## Pt₃B₂ (space group R3̄c, No. 167)
r²SCAN results
K0: 256 GPa

## Al₃Ni₂Ce (space group P6/mmm, No. 191)
r²SCAN results
K0: 115 GPa

## AlAg₃Te₄ (space group I4̄2m, No. 121)
r²SCAN+rVV10 results
K0: 50 GPa

## PrCuPb (space group P63/mmc)
r²SCAN results
K0: 69 GPa

## CuNi₅Fe₆ (space group Cmmm, No. 65)
r²SCAN results
K0: 190 GPa

## InLa₄Te₂Se (space group P2/m, No. 10)
r²SCAN+rVV10 results
K0: 57 GPa

## ScAlV2O6 (space group P1)
r²SCAN+U results
K0: 219 GPa

## Zr5Sb3P (space group P63/mcm)
r²SCAN results
K0: 118 GPa

## Sr2IrAuN (space group P4/mmm)
r²SCAN results
K0: 80 GPa

## GaZn₈Mg₃ (space group R3m, No. 160)
r²SCAN results
K0: 73 GPa

## BiBa₂Sb₂ (space group Immm, No. 71)
r²SCAN+rVV10 results
K0: 40 GPa

## SnZn₂Pd₄Ti (space group P4/mmm, No. 123)
r²SCAN results
K0: 154 GPa